At the DD-r2SCANH level, Mo$_2$CaSrO$_8$ (P-1) (2/2 superlattice) shows a calculated band gap of 6.16 eV. According to hybrid DFT (HSE06), beta-CuRbC$_2$ has a median ħω of optical transitions of 6.006 eV. At the optB86b-vdW level, In$_4$NiCuAg$_2$ (P-6m2) (2/2 superlattice) (remark: doubtful: it includes the strain energy of another functional's geometry) shows a formation energy of 0.08 eV/atom. According to DFT (r2SCAN), YSrO$_2$Br (I4mm) has a cell volume per atom of 21.2 Å³/atom. According to DFT (r2SCAN), FeIr4ZnGa2 (P4/mmm) has a mean density of states in a window of roughly ±0.4 eV centred on E$_F$ of 0.199 states/eV per atom, a spin polarization near the Fermi level of 13.50 %, a G$_{Hill}$ of 108.1 GPa, a Hill-averaged Young's modulus of 283.5 GPa, an elastic modulus C$_{11}$ of 404.8 GPa and an elastic modulus C$_{12}$ of 154.5 GPa. According to DFT (PBEsol), Ru$_2$HgP (Cmcm) has a cell volume per atom of 15.2 Å³/atom. According to DFT (PBEsol), Sc$_2$AsSb (R-3m) has a formation energy of -1.18 eV/atom. When SnIn (phase not stated) is measured, the band gap is 0 eV (a metal, no gap). According to HSE12s, SnIn (P4/nmm) (2/2 superlattice) has a calculated band gap of 0.00 eV. According to DFT (r2SCAN), Al$_{10}$IrCu (Pmmm) (1/1 superlattice) has a cell volume per atom of 15.1 Å³/atom. According to r2SCAN+D3(BJ), GaAlSeS (P3m1) has a cell volume per atom of 23.1 Å³/atom. According to SevenNet-l3i5 (machine-learned potential), RuKCsI$_6$ (F-43m) (1/1 superlattice) has a G$_{Hill}$ of 3.22 GPa, a Hill-averaged Young's modulus of 8.53 GPa, a highest phonon frequency at q = 0 for the cell used in the calculation of 187.9 cm-1, a Poisson's ratio ν$_H$ in the Hill approximation of 0.326, an isotropic aggregate V$_P$ of 1.677 km/s and a S-wave velocity of the polycrystalline material of 0.853 km/s. At the PET-OMat-S (machine-learned potential) level, Ni$_3$PtCo$_2$ (P3m1) shows a formation energy of 0.04 eV/atom. According to HSE06+D3, a 2D sheet of Ga$_2$Mg$_2$S$_5$ (parallel-stacked bilayer with S directly above non-interfacial S) has an electron affinity of 3.63 eV. According to DFT (PBEsol), Ir4GaSn2Pb (P-6m2) (2 + 2 superlattice) has a cell volume per atom of 18.9 Å³/atom. According to PBEsol+DMFT, LaRuGe (P4/nmm) has a largest long-lived d-shell local moment in the paramagnetic state of 0.069 Bohr magnetons, a highest instantaneous on-site magnetic moment of the d electrons of 1.483 Bohr magnetons and a quasiparticle mass renormalisation of 1.055. At the DFT (PBEsol) level, Ni$_2$AuCuCo (Pmn2$_1$) (2/2 superlattice) shows a cell volume per atom of 12.0 Å³/atom. According to revTPSS, BiSnIn$_4$Au$_4$ (P3m1) (1/1 superlattice) (remark: doubtful: differences from other cells or methods may come from unequal k-meshes, smearings or other settings) has a mean density of states in a window of roughly ±0.4 eV centred on E$_F$ of 0.432 states/eV per atom. At the DFT (r2SCAN) level, barium zincate (R-3m) shows a formation energy of -2.13 eV/atom. According to hybrid DFT (HSE06), NbIn (R-3m) has a formation energy of 0.21 eV/atom. At the WC level, AgCuAuI4 (I-4) shows a mean density of states in a window of roughly ±0.4 eV centred on E$_F$ of 0.674 states/eV per atom. At the hybrid DFT (HSE06) level, Tl2Ag2SeS (P21/m) (2 + 2 superlattice) shows a median ħω of optical transitions of 4.091 eV. According to hybrid DFT (HSE06), BaSrIn2Sn2H2 (Pc) (2 + 2 superlattice) has a formation energy of -0.48 eV/atom. According to HSE06+D3, a 2D sheet of gallium selenide (parallel-stacked bilayer with Se directly above non-interfacial Se) has an electron affinity of 3.66 eV. Measurements on BaSi2 (orthorhombic) find a band gap of 1.3 eV (polycrystal, resistivity vs temperature). At the DFT (r2SCAN) level, trigonal BaSi2 (P-3m1) shows a calculated band gap of 0.00 eV.